First-principles data

Crystal, System, Functional, Remark, Result
atomic B on the Si-terminated C49-TiSi2(021) surface, "axes a < c < b, 1.2 B atoms/nm², most stable site", rev-vdW-DF2, the real surface would probably be partly covered by its own adatoms, vertical offset of B above the highest atoms of the clean substrate 0.24 angstrom; minimum B–Si interatomic distance 1.88 angstrom; minimum B–Ti interatomic distance 2.33 angstrom; Bader net atomic charge Q(B) -1.66 e
Si-terminated MnP-type RhSi(011) slab with B in a subsurface interstitial position, "axes b < a < c, 1.3 B atoms/nm², most stable site 2.15 to 4.3 Å deep", rev-vdW-DF2, -, vertical offset of B above the highest atoms of the clean substrate -4.37 angstrom; minimum B–Si interatomic distance 2.13 angstrom; minimum B–Rh interatomic distance 2.15 angstrom; Bader net atomic charge Q(B) -0.30 e
the transition state for diffusion of B into the Mo(111) surface, "1.9 B atoms/nm², between its most stable site up to 2.15 Å deep and that 2.15 to 4.3 Å deep", rev-vdW-DF2, -, vertical offset of B above the highest atoms of the clean substrate -3.73 angstrom; minimum B–Mo interatomic distance 2.03 angstrom; Bader net atomic charge Q(B) -0.75 e
saddle point for B diffusing into ferromagnetic Ni(111), "2.1 B atoms/nm², between its most stable site up to 2.15 Å deep and that 2.15 to 4.3 Å deep", rev-vdW-DF2, -, vertical offset of B above the highest atoms of the clean substrate -1.32 angstrom; minimum B–Ni interatomic distance 1.90 angstrom; Bader net atomic charge Q(B) 0.09 e; change in the slab's magnetic moment -2.2 μ_B